Calculated properties

MoNi2 (space group Fd-3m) was studied in HSE06 hybrid DFT (remark: doubtful: a missing or small moment may come from starting with too little spin, or none; without LO-TO splitting), where its top optical phonon equals 414 cm-1.

LiHTe (space group Ama2) was studied in HSE06 hybrid DFT (remark: without LO-TO splitting), where its top optical phonon equals 2108 cm-1.